Calculated properties

Within DFT (r2SCAN), BaScIrO6 (P312, no. 149) is found to have an elastic stiffness constant C11 of 159 GPa, an elastic stiffness constant C12 of 87.5 GPa, an elastic stiffness constant C13 of 54.3 GPa, an elastic stiffness constant C33 of 92.4 GPa, an elastic stiffness constant C44 of 30.1 GPa and an elastic stiffness constant C15 of -14.7 GPa.

LiNbI6 (C2/m, no. 12) was studied in r2SCAN shifted to the HSE06 gap + SOC, where its real part of the refractive index at 589 nm with the electric field 25° off the a axis equals 2.39, its refractive index n along [010] at λ = 589 nm equals 2.71 and its refractive index at 589 nm at 46° to the c axis equals 3.06.

PbAm3I8 (P3m1, no. 156) was studied in r2SCAN+rVV10, where its mean Bader basin volume V_Bader of Pb equals 26.8 Å³, its mean Bader basin volume V_Bader of Am equals 25.1 Å³ and its mean Bader basin volume V_Bader of I equals 50.4 Å³.

NH4N5 (Pcca, no. 54) was studied in r2SCAN+rVV10, where its average Bader charge of N equals -0.34 e and its average Bader charge of H equals 0.50 e.

Within DFT (r2SCAN), Sr3PtP4 (Immm, no. 71) is found to have a density of states at the Fermi energy including spin-orbit interaction of 0.16 per eV per atom.

C40 TiSi2 (P6222) was studied in DFT (r2SCAN), where its Re ε_r at 633 nm wavelength equals 2.7 and its dielectric loss factor ε″ at 633 nm wavelength equals 18.

Within DFT (r2SCAN), YPd2Au6 (C2/m, no. 12) is found to have a product of resistivity and electron mean free path along the least favourable axis of 20.0 ×10⁻¹⁶ Ω m².

Within DFT (r2SCAN), Ca2GaSi3 (Fmmm, no. 69) is found to have a Ca 3d projected DOS at the Fermi level (states/eV per Ca atom) of 0.44, a Ga 4s projected DOS at the Fermi level (states/eV per Ga atom) of 0.11, a Ga 4p projected DOS at the Fermi level (states/eV per Ga atom) of 0.28 and a Si 3p projected DOS at the Fermi level (states/eV per Si atom) of 0.24.

Sc4CoRu2In (R-3m) was studied in DFT (r2SCAN), where its slope of ln(magnetic moment) vs. ln(volume) equals 2.06 and its B equals 115 GPa.

Ba2SrCa (P2/m, no. 10) was studied in DFT (r2SCAN), where its ΔH_f equals 0.01 eV/atom.

Within r2SCAN+rVV10, Ba3SbAs (P21/c, no. 14) is found to have a ∂E_g/∂p of -59.2 meV/GPa, a calculated volumetric deformation potential of the energy gap of 1.53 eV, a calculated dE_g^dir/d ln V of -0.71 eV and a B of 25.8 GPa.

Within DFT (r2SCAN), Mg2Rh3Si (Cmmm, no. 65) is found to have a minimum Rh–Si interatomic distance of 2.49 Å and a minimum Mg–Rh interatomic distance of 2.57 Å.